{"formula": "monoclinic ordered Zr0.5Ti0.5O2", "sg": "P2/c, No. 13", "case": "biaxial ε_∥ = -1.2%, (001) plane", "xc": "PET-OMat-S (machine-learned potential)", "energy relative to the unstrained cell [meV/atom]": 2.869, "mean in-plane stress, positive in tension [GPa]": -2.904}